crystal & space group & system & theory & remark & result \\
\hline
Nb3Co3GeSi2 & P-6 & gallium atom occupying a silicon lattice site (next to 3 Co and 6 Nb), doped with 16.7% gallium & WC & - & total magnetic moment per cell 3.82 μ_B; largest atomic spin magnetic moment 0.411 μ_B \\
ordered AlAs0.8Sb0.2 & Cm & neutral arsenic vacancy (site 4 of 4), 50-atom host supercell & r²SCAN+D4 & - & total magnetic moment per cell 1 μ_B; largest atomic spin magnetic moment 0.132 μ_B \\
Sr2FeO3F & I4mm & ruthenium atom occupying an iron lattice site, 1 of 4 replaced & r²SCAN+rVV10 & - & total magnetic moment per cell 4 μ_B; largest atomic spin magnetic moment 3.795 μ_B \\
magnesium orthotitanate & P4122 & gold atom occupying a magnesium lattice site (4-fold site), 1 of 8 replaced & mTASK & - & total magnetic moment per cell 1 μ_B; largest atomic spin magnetic moment 0.476 μ_B \\
In2Si2O7 & C2/m & Fe substituting for Si, 1 in 8 & optB86b-vdW+U & - & total magnetic moment per cell 3.999 μ_B; largest atomic spin magnetic moment 3.627 μ_B \\
Ba3Ni2O6 & I4/mmm & platinum atom occupying a nickel lattice site, 1 of 8 replaced & HISS & - & total magnetic moment per cell 10 μ_B; largest atomic spin magnetic moment 1.490 μ_B \\
Ac4CoCl5 & C2/m & neutral native actinium interstitial, 30-atom host supercell & GGA-PBEsol & doubtful & total magnetic moment per cell 0.681 μ_B \\
HfTi2Pt4Sb4 & I-42m & Ta substituting for Ti, 1 in 8 & GGA-PBEsol & doubtful & total magnetic moment per cell 0.303 μ_B; largest atomic spin magnetic moment 0.070 μ_B \\
ordered In0.75Ga0.125Al0.125N & Pm & neutral nitrogen vacancy (site 8 of 8), 32-atom host supercell & r²SCAN+rVV10 & doubtful & total magnetic moment per cell 0.500 μ_B; largest atomic spin magnetic moment 0.020 μ_B \\
InGa2Al3P6 & P3m1 & neutral P vacancy (next to 3 Al and 1 Ga), 48-atom cell & PBEsol+D3(BJ) & doubtful: the moment doesn't fit the electron count, so bands are partly filled on this k-mesh & total magnetic moment per cell 0.579 μ_B; largest atomic spin magnetic moment 0.052 μ_B \\
In6NP5 & P3m1 & silicon atom occupying a nitrogen lattice site, 1 of 4 replaced & GGA-PBEsol & doubtful: the moment doesn't fit the electron count, so bands are partly filled on this k-mesh & total magnetic moment per cell 0.640 μ_B; largest atomic spin magnetic moment 0.142 μ_B \\
Ca6S5 & C2/m & antimony atom occupying a sulfur lattice site (site 3 of 3), 1 of 15 replaced & MGGAC & - & total magnetic moment per cell 0.996 μ_B; largest atomic spin magnetic moment 0.020 μ_B \\
CdNiC2O6 & R-3 & Pt substituting for Ni, 1 in 7 & LDA+U & - & total magnetic moment per cell 12 μ_B; largest atomic spin magnetic moment 1.742 μ_B \\
CsRbTeF6 & P3 & neutral fluorine vacancy (2-fold site), 27-atom host supercell & r²SCAN+D4 & - & total magnetic moment per cell 1 μ_B; largest atomic spin magnetic moment 0.233 μ_B \\
InGaAl4P6 & P3m1 & neutral phosphorus vacancy (site 6 of 6), 36-atom host supercell & HSE & doubtful & total magnetic moment per cell 1 μ_B \\
Al2NP & P3m1 & neutral nitrogen vacancy (site 1 of 2), 32-atom host supercell & HSE & doubtful & total magnetic moment per cell 0.500 μ_B; largest atomic spin magnetic moment 0.038 μ_B \\